Simulation summary

Compound & Space group & System & Theory & Remark & Result \\
\hline
short-circuited RuAl(001)/wz-Al$_{0.67}$Sc$_{0.33}$N(0001)/RuAl(001) heterostructure with each electrode terminated by its Ru plane & - & 8 cation planes thick, ordered alloy with zigzag chains of the rarer cation, CsCl-type RuAl strained to fit the film, abrupt single-domain model, polarized from bottom to top, with one N moved from the film's outermost layer into the electrode at the top interface, one per 83 Å², neutral cell, planes counted from the interface that the polarization points away from & r2SCAN+rVV10 & not checked against measurements; the electrode is strained by up to 5.5% & density of states at the Fermi level in cation plane 1 0.040 per eV per cation; density of states at the Fermi level in cation plane 2 0.0048 per eV per cation; density of states at the Fermi level in cation plane 3 0.00051 per eV per cation; density of states at the Fermi level in cation plane 4 0.00012 per eV per cation; density of states at the Fermi level in cation plane 5 0.00022 per eV per cation; density of states at the Fermi level in cation plane 6 0.0012 per eV per cation \\
amorphous SiO2 with 4.1 OH per nm² & - & band of the Hf-Cl stretch of Cl bonded to Hf (one mode per cell) at the reacting site before the step (O)2HfCl2* + H2O → (O)2HfCl(OH)* + HCl (earlier: HfCl4 binds at O-H and loses Cl as HCl, then the grafted group loses Cl as HCl to another O-H), 1.5 nm² cell & HSE06-D3(BJ) & such values missed their lab check in r2SCAN+rVV10; one small patch, and a learned potential made the glass; less sure, as it couples to atoms that were held & harmonic wavenumber 397 cm-1 \\
bare Si$_{0.5}$Ge$_{0.5}$(100) in the p(2×2) buckled-dimer reconstruction & - & surface Si atom (bonded to Si and 2 Ge, and to C of the adsorbate; 0.4 Å below the adsorbate-free surface's top heavy atom) beside reacted AlMe2Cl (split into CH3AlCl (on Ge and Si) and CH3 (on Si)), coverage 0.82 per nm² & r2SCAN+rVV10 & one random arrangement of the alloy; other products may be lower & bond length Si-Si 2.35 Å; shortest bond length Si-Ge 2.41 Å; longest bond length Si-Ge 2.46 Å; bond length Si-C (to the adsorbate) 1.88 Å \\
V$_2$N & P-31m, No. 162 & Ta diffusion by exchange with a vacancy, on V's site, paired with a vacancy of V & r²SCAN & not checked against measurements & solute-vacancy binding energy (positive if they attract) 0.22 eV \\